1. sodium lanthanum titanate (NaLaTi₂O₆) (Amm2), (010) biaxial strain, ε = +2.4%: SevenNet-0+D3(BJ) (machine-learned potential) energy relative to the unstrained cell 12.04 meV/atom, mean in-plane stress, positive in tension 6.451 GPa